Simulation summary

Compound	Space group	Theory	Result
Te3V2	R-3c	DFT-r2SCAN	V 3d partial density of states at the Fermi level per eV per V atom 1.22; Te 5s partial density of states at the Fermi level per eV per Te atom 0.013; Te 5p partial density of states at the Fermi level per eV per Te atom 0.38
Pd8Si2Zn	C2/m	DFT-r2SCAN	Pd 4d partial density of states at the Fermi level per eV per Pd atom 0.26; Zn 3d partial density of states at the Fermi level per eV per Zn atom 0.008; Si 3p partial density of states at the Fermi level per eV per Si atom 0.38
LaNi4Sb2	P42/mnm	DFT-r2SCAN	La 5d partial density of states at the Fermi level per eV per La atom 0.52; La 4f partial density of states at the Fermi level per eV per La atom 0.074; Ni 3d partial density of states at the Fermi level per eV per Ni atom 0.98; Sb 5s partial density of states at the Fermi level per eV per Sb atom 0.026; Sb 5p partial density of states at the Fermi level per eV per Sb atom 0.39
AlCu6Y2	P-3m1	DFT-r2SCAN	Y 4d partial density of states at the Fermi level per eV per Y atom 0.76; Cu 3d partial density of states at the Fermi level per eV per Cu atom 0.094; Al 3p partial density of states at the Fermi level per eV per Al atom 0.47
δ-ZrH2	Fm-3m	DFT-r2SCAN	Zr 4d partial density of states at the Fermi level per eV per Zr atom 1.52; H 1s partial density of states at the Fermi level per eV per H atom 0.001
CoSY2	Cmcm	DFT-r2SCAN	Y 4d partial density of states at the Fermi level per eV per Y atom 0.42; Co 3d partial density of states at the Fermi level per eV per Co atom 0.19; S 3p partial density of states at the Fermi level per eV per S atom 0.043
Al10Fe2Hf	Cmcm	DFT-r2SCAN	Hf 5d partial density of states at the Fermi level per eV per Hf atom 0.70; Fe 3d partial density of states at the Fermi level per eV per Fe atom 0.45; Al 3p partial density of states at the Fermi level per eV per Al atom 0.097
Ta5CuS	F-43m	DFT-r2SCAN	Ta 5d partial density of states at the Fermi level per eV per Ta atom 0.44; Cu 3d partial density of states at the Fermi level per eV per Cu atom 0.080; S 3p partial density of states at the Fermi level per eV per S atom 0.055
Pd4Pt3Ti	Immm	DFT-r2SCAN	Ti 3d partial density of states at the Fermi level per eV per Ti atom 0.27; Pd 4d partial density of states at the Fermi level per eV per Pd atom 0.78; Pt 5d partial density of states at the Fermi level per eV per Pt atom 0.67
GeSiZr	Cmcm	DFT-r2SCAN	Zr 4d partial density of states at the Fermi level per eV per Zr atom 0.34; Ge 4s partial density of states at the Fermi level per eV per Ge atom 0.052; Ge 4p partial density of states at the Fermi level per eV per Ge atom 0.11; Si 3p partial density of states at the Fermi level per eV per Si atom 0.072
CuPd14Sb	Amm2	DFT-r2SCAN	Pd 4d partial density of states at the Fermi level per eV per Pd atom 1.21; Cu 3d partial density of states at the Fermi level per eV per Cu atom 0.16; Sb 5s partial density of states at the Fermi level per eV per Sb atom 0.094; Sb 5p partial density of states at the Fermi level per eV per Sb atom 0.24
CoFeNiZn	F-43m	DFT-r2SCAN	Fe 3d partial density of states at the Fermi level per eV per Fe atom 0.095; Co 3d partial density of states at the Fermi level per eV per Co atom 0.15; Ni 3d partial density of states at the Fermi level per eV per Ni atom 0.13; Zn 3d partial density of states at the Fermi level per eV per Zn atom 0.009
IrS6Ta2	C2/m	r²SCAN+rVV10	Ir 5d partial density of states at the Fermi level per eV per Ir atom 0.74; Ta 5d partial density of states at the Fermi level per eV per Ta atom 0.22; S 3p partial density of states at the Fermi level per eV per S atom 0.14
La6Sb2Zn	P-62m	r²SCAN+rVV10	La 5d partial density of states at the Fermi level per eV per La atom 0.64; La 4f partial density of states at the Fermi level per eV per La atom 0.070; Zn 3d partial density of states at the Fermi level per eV per Zn atom 0.015; Sb 5s partial density of states at the Fermi level per eV per Sb atom 0.007; Sb 5p partial density of states at the Fermi level per eV per Sb atom 0.15
AgCaSrZn	F-43m	DFT-r2SCAN	Sr 4d partial density of states at the Fermi level per eV per Sr atom 1.04; Ca 3d partial density of states at the Fermi level per eV per Ca atom 0.73; Ag 4d partial density of states at the Fermi level per eV per Ag atom 0.044; Zn 3d partial density of states at the Fermi level per eV per Zn atom 0.006
Al2TiV	P4/mmm	DFT-r2SCAN	Ti 3d partial density of states at the Fermi level per eV per Ti atom 0.88; V 3d partial density of states at the Fermi level per eV per V atom 0.61; Al 3p partial density of states at the Fermi level per eV per Al atom 0.15